DFT results

At the mBEEF level, LiSnP (R-3m) shows a computed band gap of 0.00 eV.
According to DFT-PBEsol, Pb2Co2Sr (I4/mmm, no. 139) (in the SrCo2Sn2 lattice) has a lowest optical phonon at the zone centre (negative if imaginary) of 50.64 cm⁻¹.
At the DFT (r2SCAN) level, Ag2ScF5 (Immm) (at 6 GPa) shows a longest distance from F to its first shell of neighbours of 1.996 Å and a change in volume of -8.271 %.
According to hybrid DFT (HSE06), KAgZnS2 (P2/c) (on the lattice of KAgCdS2) has a computed smallest direct gap of 3.408 eV.
According to DFT-PBEsol, ordered Mg0.25Hg0.75Se0.25Te0.5S0.25 (Pm, no. 6) has an energy of formation of -0.35 eV/atom.
In the lab, MgS (cubic, Fm-3m) shows a density of 2.68 g/cm³ (theoretical density). At the DFT (r2SCAN) level, MgS (R3m) shows a density of 2.072 g/cm³, a mean distance to the nearest neighbour of 2.447 Å, a lattice constant a of 4.014 Å, a lattice constant c of 77.66 Å and a shortest distance from Mg to another atom of 2.445 Å.
According to DFT-PBEsol, Zn3CaS4 (Amm2, no. 38) has a lowest optical phonon at the zone centre (negative if imaginary) of 39.74 cm⁻¹, a mean electronic relative permittivity of 5.671 and a long-wavelength refractive index (mean over directions) of 2.381.
According to BEEF-vdW, AgCa5 (P4/mmm, no. 123) has a volume of 37.5 Å³/atom.